DFT results

When monoclinic GaRuO4(010) in #14 is calculated with r²SCAN+rVV10, the surface energy per unit area is 1.57 J/m^2.

When the (20-23) surface of TiBeSi in P63/mmc is calculated with DFT (r2SCAN), the surface energy per unit area is 2.14 J/m^2.